Simulation summary

cubic CaTiO₃ [Pm-3m] was studied in r²SCAN, where its polycrystalline longitudinal elastic wave velocity v_l equals 9.415 km/s, its aggregate shear-wave velocity V_S equals 5.430 km/s and its Debye temperature from elastic wave velocities equals 796.7 K. In experiments on CaTiO3 (perovskite, Pnma), the longitudinal speed of sound is 8.84 km/s (isotropic aggregate value), the transverse speed of sound is 5.07 km/s (isotropic aggregate) and the Debye temperature is 750 K (from elastic constants, from room-temperature mean sound velocity). Within r²SCAN, rock-salt PbSe [Fm-3m] is found to have a polycrystalline longitudinal elastic wave velocity v_l of 3.339 km/s, an aggregate shear-wave velocity V_S of 1.894 km/s and a Debye temperature from elastic wave velocities of 202.9 K. In the lab, it shows a longitudinal speed of sound of 3220 m/s (NaCl type), a transverse speed of sound of 1760 m/s (NaCl type) and a Debye temperature of 138 K (cubic, single crystal). Within MACE-MPA-0 (machine-learned potential), PtCdPb [F-43m] is found to have a polycrystalline longitudinal elastic wave velocity v_l of 2.505 km/s, an aggregate shear-wave velocity V_S of 1.080 km/s and a Debye temperature from elastic wave velocities of 125.4 K. Cs4I3Br [Im-3m] was studied in PBE, where its polycrystalline longitudinal elastic wave velocity v_l equals 2.066 km/s, its aggregate shear-wave velocity V_S equals 1.164 km/s and its Debye temperature from elastic wave velocities equals 105.4 K.